DFT results

isolated neutral B–P diatomic system, lowest state found, impact parameter b = 0, vs. Ecm / scalar-relativistic r2SCAN (remark: not checked against measurements) / distance of closest approach at 1 eV: 1.310 Å / distance of closest approach at 3 eV: 1.252 Å / distance of closest approach at 10 eV: 1.124 Å / distance of closest approach at 30 eV: 0.931 Å / distance of closest approach at 100 eV: 0.657 Å / distance of closest approach at 300 eV: 0.4523 Å
tantalum trialuminide (I4/mmm, #139), D0_22 structure, 0.2 at.% excess Ta / RPBE + transition-state theory with r2SCAN vibrations (remark: the same calculation in r2SCAN missed its lab check on diffusion in compounds; a lower path may exist) / activation energy for net-transport (non-tracer) diffusion of Al in the basal plane at 300 °C: 2.09 eV / log10[D_Al (cm² s⁻¹)] for net mass transport, not tracer diffusion, at 100 °C, ⊥ c: -30.2 / log10[D_Al (cm² s⁻¹)] for net mass transport, not tracer diffusion, at 300 °C, ⊥ c: -20.4 / log10[D_Al (cm² s⁻¹)] for net mass transport, not tracer diffusion, at 400 °C, ⊥ c: -17.7